mBEEF predicts that a neutral Cu vacancy in Cu2ZnSnS4 in P-42m (32-atom cell) has a calculated largest energy gap near the Fermi level of 0.472 eV and a calculated energy gap between occupied and unoccupied states of 0.000 eV.
HSE gives a neutral Si-on-Cu antisite in Ba3Cu2Si4 in C2/m (27-atom cell) a density of states within about 0.4 eV of the Fermi energy of 0.351 states/eV per atom.
PET-OMat-S (machine-learned potential) gives LaPdBi2 in P4/nmm a formation energy of -0.71 eV/atom.
HSE06+D3 predicts that a 2D slab of FInSe in C2/m, monoclinic (2-layer) has a calculated Eg of 2.60 eV.
GGA-PBEsol gives Ag3Ba2S2Se2(100) in I4/mmm, tetragonal (9.5 Å thick film) a density of states within about 0.2 eV of the Fermi energy of 0.289 states/eV per atom.
MACE-MPA-0 (machine-learned potential) predicts that GeNi2Zn2 in P-3m1, trigonal has a formation energy of -0.23 eV/atom.
WC gives Vac_F^× in AlFO4Se in P-1, triclinic (28-site supercell) (remark: doubtful: the cell, or its vacuum, may be too small for this result) a maximum site-projected spin moment of 0.309 Bohr magnetons.
r²SCAN gives InAg6Ga in P4/mmm a lattice constant a of 5.880 Å, a c lattice constant of 4.092 Å, a density of 9.762 g cm⁻³, a mean nearest-neighbor separation of 2.894 Å and a Ga–neighbour distance averaged over the 12 closest atoms of 2.902 Å.
vdW-DF-C09 gives LaLi3Nb4O12 in Im-3, cubic a density of states within about 0.4 eV of the Fermi energy of 0.194 states/eV per atom.
r2SCAN+D3(BJ) gives Zn_Cu in Cu2F8Mg in I422, tetragonal (1/8 substitution) a total spin moment per cell of 1 Bohr magnetons and a maximum site-projected spin moment of 0.278 Bohr magnetons.
r²SCAN gives GaIrSc(10-10) in P-62m, hexagonal (6.1 Å thick film) a surface energy per unit area of 1.69 J/m².
PET-MAD-S 1.6+D3(BJ) (machine-learned potential) gives Nb3S10V in Pm, monoclinic a formation energy of -0.82 eV/atom.
OFR2 predicts that Y_Sr in AuSbSe3Sr in P21/m, monoclinic (1/4 substitution) has a density of states within about 0.4 eV of the Fermi energy of 0.167 states/eV per atom.
BLYP gives the (11-20) surface of PdAuSnBi in P3m1 (4.3 Å film) a calculated Eg of 0.00 eV.
r²SCAN predicts that the (11-20) surface of TaSnSe2 in P-6m2 (8.5 Å film) has a work function φ of 4.26 eV.
r²SCAN gives Ni substituting for Rh in Sr2Rh2Ga3 in C2/m (1 in 8) a mean distance between the dopant and its 5 nearest neighbours of 2.498 Å and a change in average atomic volume of -0.599 %.